Simulation summary

Ni3 Si5 Tb2 (space group Ibam, No. 72) / PBEsol / electrical resistivity at 300 K 22.7 uOhm cm
Sr2Mg2Cd15 (space group R-3m), (0001) surface / r2SCAN / surface formation energy 0.63 J/m²
tetragonal Heusler Rh2FeSn / r2SCAN / largest site-resolved magnetic moment 3.38 μB / Js 0.81 T / absolute DOS spin polarization at EF 8 %; vs experiment: saturation moment per atom = 0.925 μB (tetragonally distorted Heusler, 4.2 K)
Cr2 O5 P1 (space group C2/c, No. 15) / r²SCAN+U (remark: without scattering by spins) / κph,a (300 K, r2SCAN+U BTE) 9.54 W m⁻¹ K⁻¹ / r2SCAN+U phonon thermal conductivity in the b direction at 300 K from the Boltzmann transport equation 5.13 W m⁻¹ K⁻¹ / c-axis lattice thermal conductivity at 300 K from the Boltzmann transport equation with r2SCAN+U 6.44 W m⁻¹ K⁻¹ / lattice thermal conductivity along the most conductive direction at 300 K (BTE, r2SCAN+U) 9.56 W m⁻¹ K⁻¹ / r2SCAN+U BTE mean phonon thermal conductivity at 300 K neglecting phonon-isotope scattering 6.81 W m⁻¹ K⁻¹
Mg2In2Se5 (space group P-3m1) / r²SCAN+rVV10 / phonon mean free path at which the normalized cumulative κL reaches 0.5 (BTE with r2SCAN, T = 300 K) 31.2 nm / 4-phonon to total scattering rate ratio for heat-carrying modes (phonon BTE, r2SCAN, 300 K) 14.0 %
Ag2 Pd5 Sb1 (space group I4/mmm, No. 139) / r2SCAN / mean interband contribution to Im ε between 800 and 2500 nm 42.3 / average 700–1350 nm optical absorption per particle volume for a small spherical nanoparticle in water 3.9 μm² per μm³ / average 400–700 nm optical absorption per particle volume for a small spherical nanoparticle in water 18.2 μm² per μm³
orthorhombic perovskite lanthanum indate / r2SCAN / theoretical density 7.12 g/cm^3 / energy above the convex hull of competing phases -31 meV/atom / E_coh 5.77 eV per atom
Cu1 Gd1 K1 O3 (space group Immm, No. 71) / r²SCAN+U / theoretical density 5.80 g/cm^3 / energy above the convex hull of competing phases 125 meV/atom